Simulation summary

With DFT-LDA, we obtain for CuNb (Pm-3m) a density of states within about 0.2 eV of the Fermi level of 0.665 states/eV per atom and a mean Fermi velocity of 4.204 10⁵ m/s.